Computed values

## α-cristobalite SiO2(101) surface with 4.9 single silanol groups per nm², band of the O-H stretch of OH bonded to Al (one mode per cell) at the reacting site after the step Al-O-H* + HfCl4 → Al-O-HfCl3* + HCl (earlier: AlMe3 monomer binds at O-H and loses Me as CH4, then H2O replaces the grafted group's Me with OH, releasing CH4 (twice)), 1.6 nm² cell
PBEsol results
remark: not checked against measurements; the product may have lower forms; rough, from few k-points
absolute IR intensity A per cell (E ∥ surface, both directions summed): 38 km/mol